Calculated properties

## Ca₅AsP₇ (Cm, no. 8)
r2SCAN results
remark: without LO-TO splitting
maximum zone-center phonon frequency (no LO-TO splitting): 464 cm^-1

## KTlS₃ (Cmc2₁, no. 36)
PET-OMat-S (machine-learned potential) results
remark: without LO-TO splitting
maximum zone-center phonon frequency (no LO-TO splitting): 446 cm^-1